GW (G0W0 from r2SCAN) gives Sr₃CoInO₆ (space group #167) a Z factor at the conduction band edge of 0.71.

GW (G0W0 from r2SCAN) predicts that Ruddlesden–Popper K₂NiF₄ has a Z factor at the conduction band edge of 0.73.